DFT results

optB86b-vdW run on MnFeP₂O₆, two-dimensional crystal (remark: doubtful: the smearing may have much effect on the result) finished: density of states within about 0.2 eV of the Fermi energy = 0.582 states/eV per atom, spin polarization near the Fermi level = -68.25 %, maximum atom-resolved spin moment = 4.450 μB